First-principles data

formula  space group  system  theory  remark  result
CsNa2TaSe3O  Cm  at 1 GPa  r2SCAN  -  volume 27.6 Å³/atom
HfMoSi3C5  P3m1  -  PET-MAD-S 1.6 (machine-learned potential)  -  volume 11.9 Å³/atom
Ni2PtRu3  P3m1  -  LDA  doubtful  magnetocrystalline anisotropy (positive for an easy axis) 0.046 meV/atom; magnetocrystalline anisotropy per volume (positive for an easy axis) 0.584 MJ/m³
Y3Cd2Al7  R-3m  -  r2SCAN  -  volume 20.1 Å³/atom
MgCd3Te4  P-4m2  -  HSE06  -  computed band gap 1.97 eV
Ti2NbVSi4  Pmmm  -4.5% biaxial strain in the (010) plane  PBEsol  -  volume 13.4 Å³/atom
ordered Sn0.5Ge0.5O  Pc  -0.5% biaxial strain parallel to (010)  r2SCAN+rVV10  -  median energy of the optical transitions 5.004 eV; energy relative to the unstrained cell 0.374 meV/atom; mean in-plane stress, positive in tension -0.353 GPa
HfZrPdS6  P1  -  HLE16  -  computed smallest direct gap 1.239 eV